DFT results

Within r2SCAN ΔSCF on HSE06 geometries, a Si atom (bonded to 4 Si at 2.35 to 2.48 Å; 2.2 Å from the defect's centre; 7.6 Å into the Si from the interface) at a Si vacancy (charge -1; spin moment 1 μB; 8.8 Å into the Si from the interface) in a stack of SiO2-covered Si(001) (model #3) (remark: atoms' shifts narrowly missed their lab check; one small model of the interface; the mean of any spin-split line; atoms move off their sites; the frozen core made Si's shifts 12% too large in test molecules) is found to have a defect-induced shift in the Si 2p binding energy of the same atom of -0.47 eV. Within PBEsol ΔSCF on HSE06 geometries, a Si atom (bonded to 3 N at 1.74 to 1.79 Å and 1 Si at 2.29 Å; 1.5 Å from the defect's centre; 3.4 Å into the amorphous Si3N4 from the interface at the Ga face (0001) of GaN) at an N vacancy (charge +1; 3.7 Å into the amorphous Si3N4 from the interface at the Ga face (0001) of GaN) in a stack of Si3N4 on polar-face GaN (remark: atoms' shifts narrowly missed their lab check; one small model of the interface; includes a wider rearrangement of the stack; the frozen core made Si's shifts 12% too large in test molecules) is found to have a defect-induced shift in the Si 2p binding energy of the same atom of -0.31 eV, an initial-state term of ΔEB(Si 2p) relative to the same atom in the defect-free model of -0.10 eV and a contribution of final-state screening to the silicon 2p XPS shift compared with the same atom without the defect of -0.21 eV. Within r2SCAN ΔSCF on HSE06 geometries, the mean line of the regular Si atoms inside the amorphous SiO2 on the channel's upper face in a stack of HfO2/SiO2/Si(001) (remark: one small model of the interface; the frozen core made Si's shifts 12% too large in test molecules; includes this model's interface dipole) is found to have a silicon 2p binding energy minus its average over the interior of the Si layer of 3.83 eV. A Si atom (bonded to 4 O at 1.57 to 1.77 Å; 2.1 Å from the defect's centre; 5.9 Å into the amorphous SiO2 from the interface) at an O vacancy (charge +2; 4.4 Å into the amorphous SiO2 from the interface) in a stack of model 2 of the amorphous SiO2/amorphous InGaZnO4 heterostructure was studied in r2SCAN ΔSCF on HSE06 geometries (remark: atoms' shifts narrowly missed their lab check; one small model of the interface; not converged with the cell's size; a final state kept from drawing electrons into an empty level; the frozen core made Si's shifts 12% too large in test molecules), where its defect-induced shift in the Si 2p binding energy of the same atom equals 2.46 eV.